Compound, Space group, Case, Method, Result
L12 PtCu3, -, +3% uniaxial strain along [110], PET-OMAD-S (machine-learned potential), lowest optical phonon at the zone centre (negative if imaginary) 124.3 cm⁻¹
TiCu3, Pmmn, -, PET-OMAD-S (machine-learned potential), volume 12 Å³/atom
Ru2RhNiAl4, Pmm2, -, MACE-MPA-0 (machine-learned potential), volume 13 Å³/atom
BaNi2P2, I4/mmm, +1.2% biaxial strain in the (001) plane, vdW-DF3-opt1, "density of states within about 0.2 eV of the Fermi level 0.718 states/eV per atom; energy relative to the unstrained cell 1.317 meV/atom; mean in-plane stress, positive in tension 1.293 GPa"
Cd2Al2O5, Ima2, -, GGA-PBEsol, lowest optical phonon at the zone centre (negative if imaginary) -103.8 cm⁻¹
TaW2S2Se4, P3m1, -, r²SCAN+rVV10, energy of formation -0.6 eV/atom
Ca2RhAl3, R-3m, -, LDA, energy of formation -0.6 eV/atom
ordered K0.4Na0.6H, C2/m, -, BEEF-vdW, volume 18 Å³/atom